Simulation summary

Formula; System; Method; Remark; Transition-state level, with the zero of energy at the separated reactants [eV]; Activation barrier from the adsorbed state [eV]; Transition-state destabilization by the inhibitor (positive if raised), inhibited minus uninhibited surface at their respective best sites [eV]
amorphous HfO₂ surface bearing 6.7 OH groups per nm²; "reaction O-H* + HfCl4 → O-HfCl3* + HCl at a full inhibitor layer of benzotriazole (bound by benzotriazole + OH* → C6H4N3* + H2O; 4.2 per nm²), less one molecule per cell,, surface cell area 1.19 nm²"; rev-vdW-DF2//r²SCAN+rVV10; "not checked against measurements; an unconfirmed saddle; one patch of a glass that a learned potential made"; 0.24; 1.12; 1.55